DFT results

formula, space group, system, theory, computed electronic band gap [eV]
YTaGa, #129, -, HISS, 0.00
Ti6SnBi2, #189, lattice parameters set to Zr6SnBi2 values, HISS, 0.00
InCl, #225, -, hybrid DFT (HSE06), 2.19
LaHgSbS, #166, -3.6% isotropic strain within the (0001) plane, SOGGA11-X, 1.91